Simulation summary

HSE06 gives interstitial Ag in zinc-blende ZnS [F-43m] a minimum Ag–S interatomic distance in charge state +1 of 2.44 Å and a minimum Ag–S interatomic distance in charge state -1 of 2.35 Å.

DD-RSH-CAM gives Ag<sub>i</sub> in zinc-blende CdS [F-43m] a minimum Ag–S interatomic distance in charge state +1 of 2.57 Å.